According to DFT (PBEsol), Al2GaNP2 (P3m1) (-0.75% biaxial strain in the (0001) plane) has a theoretical electronic band gap of 0.00 eV.